Relaxed structures from a DFT study of the ligand transfer Cl* + Hhfac → hfac* + HCl, which hands hfac to a top Ga atom (originally bonded to 3 N and 2 Cl) on GaN(0001), with three Cl for every four top Ga atoms

They can include metastable forms and reference structures, such as a clean host or a free molecule. Learned potentials proposed many of the starting structures, and made any amorphous part.

A slab (C5Cl9F6Ga48H11N48O2), relaxed in r2SCAN+rVV10 with the first 57 atoms held:
129
Lattice="11.0056 0 0 -5.5028 9.5311 0 0 0 30" pbc="T T F"
H 1.829 0.009 6
H -0.906 1.589 6
H 1.829 3.167 6
H 7.332 3.187 6
H 4.597 4.766 6
H 7.332 6.345 6
H 1.829 6.364 6
H -0.906 7.943 6
H 1.829 9.522 6
N 7.339 0.003 7.02
N 4.586 1.589 6.954
N 10.085 1.589 7.02
N 1.836 3.18 7.02
N 7.339 3.174 7.02
N -0.917 4.766 6.954
N 4.582 4.766 7.02
N -3.667 6.357 7.02
N 1.836 6.351 7.02
N -0.921 7.943 7.02
N 4.586 7.943 6.954
N -3.667 9.528 7.02
Ga 3.708 0.068 7.603
Ga 0.917 1.589 7.639
Ga 6.341 1.589 7.603
Ga 3.708 3.109 7.603
Ga -1.795 3.245 7.603
Ga 0.838 4.766 7.603
Ga 6.42 4.766 7.639
Ga -1.795 6.286 7.603
Ga 3.708 6.422 7.603
Ga 0.917 7.943 7.639
Ga 6.341 7.943 7.603
Ga 3.708 9.463 7.603
N 3.668 0 9.56
N 9.171 0 9.56
N 0.917 1.589 9.56
N 6.42 1.589 9.56
N -1.834 3.177 9.56
N 3.668 3.177 9.56
N 0.917 4.766 9.56
N 6.42 4.766 9.56
N -1.834 6.354 9.56
N 3.668 6.354 9.56
N -4.586 7.943 9.56
N 0.917 7.943 9.56
Ga 1.834 0 10.198
Ga 7.337 0 10.198
Ga -0.917 1.589 10.198
Ga 4.586 1.589 10.198
Ga 1.834 3.177 10.198
Ga 7.337 3.177 10.198
Ga -0.917 4.766 10.198
Ga 4.586 4.766 10.198
Ga -3.669 6.354 10.198
Ga 1.834 6.354 10.198
Ga -0.917 7.943 10.198
Ga 4.586 7.943 10.198
N 1.843 0.001 12.146
N 7.312 0.017 12.129
N 4.576 1.577 12.143
N 10.085 1.58 12.145
N 1.827 3.184 12.144
N 7.365 3.199 12.147
N 4.592 4.731 12.147
N -0.904 4.762 12.145
N 1.861 6.368 12.128
N 7.306 6.368 12.149
N -0.919 7.911 12.13
N 4.582 7.956 12.144
Ga 9.138 0.001 12.781
Ga 0.917 1.588 12.782
Ga 6.412 1.627 12.772
Ga 3.652 3.148 12.814
Ga -1.803 3.178 12.821
Ga 0.934 4.795 12.78
Ga 6.423 4.767 12.813
Ga -1.862 6.327 12.777
Ga 3.704 6.343 12.768
Ga 0.917 7.943 12.755
Ga 6.403 7.968 12.821
Ga -1.818 9.501 12.781
N 9.065 0.012 14.727
N 0.917 1.589 14.709
N 6.396 1.678 14.701
N 0.982 4.853 14.724
N -1.896 6.288 14.709
N 3.754 6.332 14.696
N 0.918 7.944 14.683
N -1.793 9.431 14.728
N 3.628 3.101 14.784
N -1.751 3.18 14.792
N 6.423 4.768 14.763
N 6.374 8.013 14.795
Ga 7.225 0.043 15.335
Ga 1.926 6.432 15.336
Ga -0.895 7.825 15.341
Ga 1.869 0.044 15.396
Ga 4.572 1.5 15.44
Ga 10.108 1.536 15.399
Ga 1.778 3.186 15.395
Ga 7.384 3.208 15.405
Ga 4.587 4.71 15.38
Ga -0.83 4.795 15.45
Ga 7.289 6.381 15.412
Ga 4.513 7.997 15.445
Cl 10.436 0.347 17.311
Cl 5.989 0.351 17.251
Cl 2.748 0.952 17.302
Cl 0.559 3.513 17.299
Cl -0.539 6.612 17.261
Cl 2.832 7.346 17.253
Cl 7.824 3.255 17.535
Cl 4.414 4.291 17.507
Cl 7.028 6.75 17.539
F 2.165 5.21 19.871
F 7.629 0.983 19.974
H 4.019 1.476 20.282
O 3.026 2.705 20.271
F 4.131 5.992 20.348
O 4.963 1.118 20.392
C 3.818 3.625 20.504
C 5.699 2.17 20.633
C 3.232 5.044 20.649
C 5.219 3.446 20.7
C 7.156 1.826 20.895
F 7.921 2.921 20.903
H 5.878 4.28 20.878
F 2.854 5.229 21.926
F 7.267 1.231 22.093

A slab (C5Cl9F6Ga48H11N48O2), relaxed in r2SCAN+rVV10 with the first 57 atoms held:
129
Lattice="11.0056 0 0 -5.5028 9.5311 0 0 0 30" pbc="T T F"
H 1.829 0.009 6
H -0.906 1.589 6
H 1.829 3.167 6
H 7.332 3.187 6
H 4.597 4.766 6
H 7.332 6.345 6
H 1.829 6.364 6
H -0.906 7.943 6
H 1.829 9.522 6
N 7.339 0.003 7.02
N 4.586 1.589 6.954
N 10.085 1.589 7.02
N 1.836 3.18 7.02
N 7.339 3.174 7.02
N -0.917 4.766 6.954
N 4.582 4.766 7.02
N -3.667 6.357 7.02
N 1.836 6.351 7.02
N -0.921 7.943 7.02
N 4.586 7.943 6.954
N -3.667 9.528 7.02
Ga 3.708 0.068 7.603
Ga 0.917 1.589 7.639
Ga 6.341 1.589 7.603
Ga 3.708 3.109 7.603
Ga -1.795 3.245 7.603
Ga 0.838 4.766 7.603
Ga 6.42 4.766 7.639
Ga -1.795 6.286 7.603
Ga 3.708 6.422 7.603
Ga 0.917 7.943 7.639
Ga 6.341 7.943 7.603
Ga 3.708 9.463 7.603
N 3.668 0 9.56
N 9.171 0 9.56
N 0.917 1.589 9.56
N 6.42 1.589 9.56
N -1.834 3.177 9.56
N 3.668 3.177 9.56
N 0.917 4.766 9.56
N 6.42 4.766 9.56
N -1.834 6.354 9.56
N 3.668 6.354 9.56
N -4.586 7.943 9.56
N 0.917 7.943 9.56
Ga 1.834 0 10.198
Ga 7.337 0 10.198
Ga -0.917 1.589 10.198
Ga 4.586 1.589 10.198
Ga 1.834 3.177 10.198
Ga 7.337 3.177 10.198
Ga -0.917 4.766 10.198
Ga 4.586 4.766 10.198
Ga -3.669 6.354 10.198
Ga 1.834 6.354 10.198
Ga -0.917 7.943 10.198
Ga 4.586 7.943 10.198
N 1.843 0.001 12.146
N 7.312 0.016 12.128
N 4.574 1.578 12.143
N 10.086 1.579 12.144
N 1.828 3.184 12.145
N 7.364 3.2 12.146
N 4.591 4.732 12.148
N -0.903 4.763 12.143
N 1.862 6.368 12.129
N 7.306 6.367 12.149
N -0.92 7.911 12.129
N 4.583 7.955 12.145
Ga 9.138 0 12.78
Ga 0.917 1.589 12.782
Ga 6.41 1.625 12.767
Ga 3.654 3.15 12.819
Ga -1.802 3.179 12.815
Ga 0.935 4.795 12.781
Ga 6.419 4.767 12.816
Ga -1.862 6.327 12.777
Ga 3.705 6.343 12.774
Ga 0.916 7.942 12.753
Ga -4.602 7.969 12.822
Ga -1.818 9.501 12.782
N 9.065 0.013 14.726
N 0.916 1.589 14.709
N 6.393 1.674 14.693
N 0.984 4.852 14.728
N -1.896 6.287 14.707
N 3.756 6.332 14.703
N 0.916 7.943 14.68
N -1.793 9.431 14.727
N 3.629 3.104 14.791
N -1.751 3.18 14.784
N 6.419 4.767 14.766
N 6.376 8.013 14.795
Ga 7.224 0.042 15.328
Ga 1.926 6.433 15.337
Ga -0.897 7.825 15.341
Ga 1.87 0.045 15.399
Ga 4.571 1.5 15.442
Ga 10.106 1.538 15.395
Ga 1.779 3.185 15.397
Ga 7.383 3.204 15.387
Ga 4.587 4.711 15.407
Ga -0.831 4.795 15.445
Ga 7.289 6.38 15.413
Ga 4.515 7.999 15.445
Cl 5.977 0.36 17.24
Cl 10.439 0.327 17.305
Cl 2.743 0.956 17.301
Cl 0.52 3.512 17.293
Cl -0.549 6.631 17.265
Cl 2.807 7.352 17.256
Cl 7.826 3.203 17.515
Cl 4.377 4.303 17.533
Cl 7.034 6.724 17.54
F -1.826 5.094 19.947
O 5.243 2.199 20.109
H 5.787 3.736 20.131
F 1.735 9.013 20.127
F -0.432 9.093 20.224
O 6.541 4.368 20.348
C 6.249 1.613 20.515
C 6.188 0.084 20.716
C 7.534 3.614 20.734
C 7.479 2.256 20.849
C -2.216 4.414 21.033
H 8.34 1.692 21.172
F -1.209 3.619 21.41
F -2.443 5.297 22.012
F 0.743 9.333 22.029

A slab (C5Cl9F6Ga48H11N48O2), relaxed in r2SCAN+rVV10 with the first 57 atoms held:
129
Lattice="11.0056 0 0 -5.5028 9.5311 0 0 0 30" pbc="T T F"
H 1.829 0.009 6
H -0.906 1.589 6
H 1.829 3.167 6
H 7.332 3.187 6
H 4.597 4.766 6
H 7.332 6.345 6
H 1.829 6.364 6
H -0.906 7.943 6
H 1.829 9.522 6
N 7.339 0.003 7.02
N 4.586 1.589 6.954
N 10.085 1.589 7.02
N 1.836 3.18 7.02
N 7.339 3.174 7.02
N -0.917 4.766 6.954
N 4.582 4.766 7.02
N -3.667 6.357 7.02
N 1.836 6.351 7.02
N -0.921 7.943 7.02
N 4.586 7.943 6.954
N -3.667 9.528 7.02
Ga 3.708 0.068 7.603
Ga 0.917 1.589 7.639
Ga 6.341 1.589 7.603
Ga 3.708 3.109 7.603
Ga -1.795 3.245 7.603
Ga 0.838 4.766 7.603
Ga 6.42 4.766 7.639
Ga -1.795 6.286 7.603
Ga 3.708 6.422 7.603
Ga 0.917 7.943 7.639
Ga 6.341 7.943 7.603
Ga 3.708 9.463 7.603
N 3.668 0 9.56
N 9.171 0 9.56
N 0.917 1.589 9.56
N 6.42 1.589 9.56
N -1.834 3.177 9.56
N 3.668 3.177 9.56
N 0.917 4.766 9.56
N 6.42 4.766 9.56
N -1.834 6.354 9.56
N 3.668 6.354 9.56
N -4.586 7.943 9.56
N 0.917 7.943 9.56
Ga 1.834 0 10.198
Ga 7.337 0 10.198
Ga -0.917 1.589 10.198
Ga 4.586 1.589 10.198
Ga 1.834 3.177 10.198
Ga 7.337 3.177 10.198
Ga -0.917 4.766 10.198
Ga 4.586 4.766 10.198
Ga -3.669 6.354 10.198
Ga 1.834 6.354 10.198
Ga -0.917 7.943 10.198
Ga 4.586 7.943 10.198
N 1.843 0.001 12.145
N 7.312 0.016 12.128
N 4.576 1.577 12.143
N 10.085 1.58 12.145
N 1.827 3.184 12.144
N 7.365 3.199 12.146
N 4.591 4.732 12.148
N -0.904 4.762 12.145
N 1.861 6.368 12.128
N 7.306 6.367 12.148
N -0.919 7.911 12.13
N 4.583 7.956 12.143
Ga 9.137 0 12.781
Ga 0.916 1.588 12.78
Ga 6.412 1.627 12.771
Ga 3.653 3.148 12.815
Ga -1.803 3.178 12.82
Ga 0.934 4.795 12.781
Ga 6.422 4.766 12.813
Ga -1.862 6.327 12.778
Ga 3.704 6.344 12.77
Ga 0.916 7.943 12.754
Ga 6.403 7.969 12.82
Ga -1.818 9.5 12.781
N 9.064 0.012 14.726
N 0.916 1.588 14.707
N 6.397 1.677 14.698
N 0.983 4.853 14.726
N -1.896 6.287 14.709
N 3.755 6.335 14.699
N 0.917 7.943 14.683
N -1.792 9.431 14.727
N 3.628 3.101 14.785
N -1.752 3.18 14.791
N 6.422 4.767 14.762
N 6.375 8.013 14.793
Ga 7.224 0.042 15.333
Ga 1.926 6.432 15.337
Ga -0.896 7.824 15.341
Ga 1.869 0.043 15.395
Ga 4.574 1.499 15.439
Ga 10.107 1.537 15.397
Ga 1.777 3.185 15.395
Ga 7.384 3.207 15.403
Ga 4.587 4.711 15.381
Ga 7.288 6.381 15.41
Ga 4.515 8 15.447
Ga -0.829 4.794 15.452
Cl 5.978 0.355 17.247
Cl 10.438 0.326 17.304
Cl 2.738 0.951 17.302
Cl 0.536 3.504 17.293
Cl -0.545 6.614 17.264
Cl 2.815 7.343 17.256
Cl 7.819 3.248 17.534
Cl 4.405 4.295 17.508
Cl 7.022 6.744 17.537
F 2.084 5.194 19.842
F 7.585 1.008 20.001
O 2.967 2.694 20.24
H 3.974 1.482 20.254
O 4.921 1.132 20.37
F 4.031 5.994 20.365
C 3.745 3.622 20.492
C 5.642 2.19 20.63
C 3.138 5.032 20.64
C 5.145 3.459 20.703
C 7.1 1.862 20.906
F 7.856 2.963 20.899
H 5.792 4.299 20.894
F 2.733 5.2 21.91
F 7.21 1.288 22.114

A slab (C5Cl8F6Ga48H10N48O2), relaxed in r2SCAN+rVV10 with the first 57 atoms held:
127
Lattice="11.0056 0 0 -5.5028 9.5311 0 0 0 30" pbc="T T F"
H 1.829 0.009 6
H -0.906 1.589 6
H 1.829 3.167 6
H 7.332 3.187 6
H 4.597 4.766 6
H 7.332 6.345 6
H 1.829 6.364 6
H -0.906 7.943 6
H 1.829 9.522 6
N 7.339 0.003 7.02
N 4.586 1.589 6.954
N 10.085 1.589 7.02
N 1.836 3.18 7.02
N 7.339 3.174 7.02
N -0.917 4.766 6.954
N 4.582 4.766 7.02
N -3.667 6.357 7.02
N 1.836 6.351 7.02
N -0.921 7.943 7.02
N 4.586 7.943 6.954
N -3.667 9.528 7.02
Ga 3.708 0.068 7.603
Ga 0.917 1.589 7.639
Ga 6.341 1.589 7.603
Ga 3.708 3.109 7.603
Ga -1.795 3.245 7.603
Ga 0.838 4.766 7.603
Ga 6.42 4.766 7.639
Ga -1.795 6.286 7.603
Ga 3.708 6.422 7.603
Ga 0.917 7.943 7.639
Ga 6.341 7.943 7.603
Ga 3.708 9.463 7.603
N 3.668 0 9.56
N 9.171 0 9.56
N 0.917 1.589 9.56
N 6.42 1.589 9.56
N -1.834 3.177 9.56
N 3.668 3.177 9.56
N 0.917 4.766 9.56
N 6.42 4.766 9.56
N -1.834 6.354 9.56
N 3.668 6.354 9.56
N -4.586 7.943 9.56
N 0.917 7.943 9.56
Ga 1.834 0 10.198
Ga 7.337 0 10.198
Ga -0.917 1.589 10.198
Ga 4.586 1.589 10.198
Ga 1.834 3.177 10.198
Ga 7.337 3.177 10.198
Ga -0.917 4.766 10.198
Ga 4.586 4.766 10.198
Ga -3.669 6.354 10.198
Ga 1.834 6.354 10.198
Ga -0.917 7.943 10.198
Ga 4.586 7.943 10.198
N 1.852 0.002 12.13
N 7.303 0.004 12.131
N 10.084 1.581 12.112
N 1.845 3.173 12.13
N 7.327 3.181 12.143
N -0.915 4.761 12.142
N 1.854 6.371 12.14
N 4.594 7.947 12.143
N 4.582 1.6 12.154
N 4.579 4.765 12.171
N -3.664 6.349 12.153
N -0.921 7.922 12.15
Ga 9.142 0.003 12.735
Ga 0.912 1.585 12.741
Ga 0.936 4.772 12.746
Ga 6.408 1.599 12.809
Ga 3.661 3.173 12.837
Ga 9.168 3.161 12.761
Ga 6.418 4.769 12.819
Ga -1.834 6.334 12.824
Ga 3.683 6.37 12.822
Ga 0.91 7.938 12.801
Ga -4.57 7.953 12.782
Ga -1.813 9.529 12.792
N 9.092 0.02 14.649
N 0.893 1.574 14.651
N 9.175 3.126 14.693
N 0.965 4.777 14.661
N 0.91 7.934 14.743
N -4.552 7.976 14.725
N -1.792 9.512 14.728
N 6.391 1.611 14.769
N 3.631 3.17 14.83
N 6.421 4.769 14.761
N -1.818 6.283 14.811
N 3.707 6.414 14.802
Ga 1.867 0.037 15.349
Ga 7.288 0.007 15.345
Ga 10.1 1.537 15.34
Ga -0.852 4.67 15.307
Ga 4.614 8.051 15.329
Ga 1.757 3.144 15.368
Ga 7.352 3.186 15.398
Ga 4.591 4.783 15.446
Ga 1.845 6.359 15.398
Ga 7.326 6.358 15.444
Ga -0.913 7.91 15.425
Ga 4.558 1.575 15.467
Cl 0.039 3.401 17.132
O 2.052 9.238 17.201
Cl 4.961 9.494 17.162
Cl 2.35 1.07 17.256
O 5.194 1.595 17.284
Cl 7.814 3.224 17.518
Cl 1.653 6.101 17.518
Cl 7.091 6.739 17.547
Cl 4.587 4.715 17.576
Cl -0.965 7.995 17.569
C 1.827 9.397 18.436
C 5.381 1.411 18.512
F 3.578 7.773 18.888
C 6.385 0.64 19.083
F 3.414 2.705 19.178
C 2.746 8.642 19.439
C 4.509 2.1 19.606
F 8.98 0.023 20.109
H 6.413 0.608 20.162
F 5.269 3.005 20.245
F 1.996 7.988 20.337
F 4.133 1.174 20.507
